Cu2F6Ti (P-31m) was studied in HSE06, where its calculated energy gap equals 1.97 eV.
NiPdSn2 (P4mm) (+3% biaxial strain parallel to (001)) was studied in HSE06, where its calculated energy gap equals 0.00 eV.